DFT results

Task: estimate the DFT-LDA result for In on the Zn site (In_Zn) in Mg5Zn4 (I4/mmm, No. 139) (1 in 12).
Answer: density of states N(E) averaged over approximately EF ± 0.4 eV 0.357 states/eV per atom